At the r2SCAN+rVV10 level, C₁₈H₁₆CuNa₂O₁₆ (space group P-1, No. 2) shows an electron effective mass for density of states calculations of 9.3 m0, a CB effective density of states at 300 K of 7.2e+20 cm⁻³, an E(next same-spin CB) − E(lowest CB) of 1.31 eV, a ΔE from CBM to opposite-spin CBM of 1.35 eV, a hole eff. mass of 18 m0 and a hole density-of-states effective mass of 6.1 m0.